DFT results

compound, system, method, remark, average energy change of the reaction per molecule [eV], reaction energy for reinstating the most weakly bound molecule in the layer [eV]
clean (110) facet of Mo, "full inhibitor layer of 1-octanethiol (bound by OctSH → C8H17S* + ½ H2), 1.54 nm² cell, 5.9 molecules per nm²", r²SCAN+rVV10, this method missed its lab check on layers' densities and losses, -3.07, -3.34
amorphous Al2O3 with 7.2 OH/nm², "full inhibitor layer of (dimethylamino)dimethyl(octyl)silane (bound by SiMe2(nOct)(NMe2) + H* → SiC10H23* + C2H7N), 1.11 nm² cell, 2.7 molecules per nm²", HSE06-D3(BJ)//r²SCAN+rVV10, r2SCAN+rVV10 missed its lab check on layers' densities and losses; one patch of a glass that a learned potential made; the slab has a lower form, -1.47, -1.33
"hydroxylated m-ZrO2(-111), bridging OH coverage 4.5 nm⁻²", "full inhibitor layer of butanethiol (bound by BuSH + OH* → C4H9S* + H2O), 1.33 nm² cell, 3.0 molecules per nm²", r²SCAN+rVV10, this method missed its lab check on layers' densities and losses, -0.24, -0.01
"hydroxylated rutile SnO2(110), with 4.7 terminal OH and 4.7 bridging OH per nm²", "full inhibitor layer of (dimethylamino)trimethylsilane (bound by SiMe3(NMe2) + H* → SiC3H9* + C2H7N), 1.29 nm² cell, 2.3 molecules per nm²", ωB97M-V//r²SCAN+rVV10, r2SCAN+rVV10 missed its lab check on layers' densities and losses; this layer may not form, -0.90, -0.97
a-Si3N4 surface bearing 4.3 NH2 groups and 4.3 NH groups per nm², "full inhibitor layer of phenol (bound by phenol → C6H5O* + H*, opening a bond of the surface), 1.16 nm² cell, 1.7 molecules per nm²", r²SCAN+rVV10, this method missed its lab check on layers' densities and losses; one patch of a glass that a learned potential made; sensitive to the site; the slab has a lower form, -1.85, -1.81
H-passivated Si(100)-2×1 with each dimer atom bonded to one H, "full inhibitor layer of ethanol (bound by EtOH → C2H5O* + H*, opening a bond of the surface), 1.18 nm² cell, 3.4 molecules per nm²", HSE06-D3(BJ)//r²SCAN+rVV10, r2SCAN+rVV10 missed its lab check on layers' densities and losses; this layer may not form, -0.73, -0.55
amorphous InGaZnO4 with 6.9 OH per nm², "full inhibitor layer of butanethiol (bound by BuSH + OH* → C4H9S* + H2O), 1.16 nm² cell, 5.2 molecules per nm²", r²SCAN+rVV10, this method missed its lab check on layers' densities and losses; one patch of a glass that a learned potential made; the slab has a lower form, -0.46, -0.11
clean (0001) facet of Co, "full inhibitor layer of butanethiol (bound by BuSH → C4H9S* + ½ H2), 1.47 nm² cell, 6.1 molecules per nm²", rev-vdW-DF2//r²SCAN+rVV10, r2SCAN+rVV10 missed its lab check on layers' densities and losses, -1.81, -1.95
bare TiN(100) surface, "full inhibitor layer of benzenethiol (bound by PhSH → C6H5S* + ½ H2), 1.78 nm² cell, 2.8 molecules per nm²", r²SCAN+rVV10, this method missed its lab check on layers' densities and losses, -1.97, -1.46
amorphous MoO3 with 4.1 OH/nm² (model of the native oxide on Mo), "full inhibitor layer of aniline (bound by aniline + OH* → C6H6N* + H2O), 1.46 nm² cell, 2.7 molecules per nm²", rev-vdW-DF2//r²SCAN+rVV10, r2SCAN+rVV10 missed its lab check on layers' densities and losses; one patch of a glass that a learned potential made; this layer may not form, 0.04, 0.06
amorphous HfO2 with 6.7 OH/nm², "full inhibitor layer of acetic acid (bound by AcOH + OH* → C2H3O2* + H2O), 1.19 nm² cell, 6.7 molecules per nm²", r²SCAN+rVV10, this method missed its lab check on layers' densities and losses; one patch of a glass that a learned potential made, -0.35, -0.05
amorphous SiO2 with 4.1 OH/nm², "full inhibitor layer of 1-hexyne (bound by BuCCH + H* → C6H11*), 1.45 nm² cell, 3.4 molecules per nm²", HSE06-D3(BJ)//r²SCAN+rVV10, r2SCAN+rVV10 missed its lab check on layers' densities and losses; one patch of a glass that a learned potential made; the slab has a lower form; this layer may not form, -1.76, -1.60
clean (110) facet of W, "full inhibitor layer of pyridine (bound by pyridine → C5H4N* + ½ H2), 1.48 nm² cell, 4.7 molecules per nm²", r²SCAN+rVV10, this method missed its lab check on layers' densities and losses, -1.81, -1.52
bare C54-TiSi2(001), "full inhibitor layer of pyridine (bound by pyridine → C5H4N* + H*), 1.57 nm² cell, 3.8 molecules per nm²", RPBE//r²SCAN+rVV10, r2SCAN+rVV10 missed its lab check on layers' densities and losses; the slab has a lower form, 0.02, 0.79
Cu2O(100) slab with 5.6 bridge-bonded OH per nm² (native Cu oxide model), "full inhibitor layer of butylphosphonic acid (bound by BuPO3H2 + OH* → PC4H10O3* + H2O), 1.43 nm² cell, 5.6 molecules per nm²", r²SCAN+rVV10, this method missed its lab check on layers' densities and losses, -1.19, -1.31
bare Ru(0001), "full inhibitor layer of pivalic acid (bound by tBuCOOH → C5H9O2* + ½ H2), 1.57 nm² cell, 3.8 molecules per nm²", r²SCAN+rVV10, this method missed its lab check on layers' densities and losses, -1.60, -1.24
amorphous Ta2O5 with 4.7 OH/nm², "full inhibitor layer of bis(dimethylamino)dimethylsilane (bound by SiMe2(NMe2)2 + H* → SiC4H12N* + C2H7N), 1.27 nm² cell, 3.1 molecules per nm²", HSE06-D3(BJ)//r²SCAN+rVV10, r2SCAN+rVV10 missed its lab check on layers' densities and losses; one patch of a glass that a learned potential made; the slab has a lower form, -1.36, -0.98
clean (111) facet of Cu, "full inhibitor layer of chlorotrimethylsilane (bound by SiMe3Cl → SiC3H9* + Cl*), 1.48 nm² cell, 2.0 molecules per nm²", r²SCAN+rVV10, this method missed its lab check on layers' densities and losses; this layer may not form, -1.12, -1.22
amorphous TiO2 with 4.1 OH/nm², "full inhibitor layer of ethanol (bound by EtOH + OH* → C2H5O* + H2O), 1.46 nm² cell, 4.1 molecules per nm²", optB88-vdW//r²SCAN+rVV10, r2SCAN+rVV10 missed its lab check on layers' densities and losses; one patch of a glass that a learned potential made; sensitive to the site, -0.23, -0.07
OH-terminated a-WO3 (4.1 OH/nm²) as a model for tungsten native oxide, "full inhibitor layer of ethanol (bound by EtOH + OH* → C2H5O* + H2O), 1.46 nm² cell, 3.4 molecules per nm²", rev-vdW-DF2//r²SCAN+rVV10, r2SCAN+rVV10 missed its lab check on layers' densities and losses; another form might fill its gaps; one patch of a glass that a learned potential made; this layer may not form, -0.21, 0.06
wurtzite CoO(0001) with 5.7 bridging OH per nm² (a model of cobalt's native oxide), "full inhibitor layer of acetic acid (bound by AcOH + OH* → C2H3O2* + H2O), 1.40 nm² cell, 5.7 molecules per nm²", r²SCAN+rVV10, this method missed its lab check on layers' densities and losses, -0.97, -0.92
clean (111) facet of Pt, "full inhibitor layer of trimethoxy(propyl)silane (bound by Si(nPr)(OMe)3 → SiC6H15O3* + ½ H2), 1.67 nm² cell, 1.8 molecules per nm²", rev-vdW-DF2//r²SCAN+rVV10, r2SCAN+rVV10 missed its lab check on layers' densities and losses, -0.71, -0.63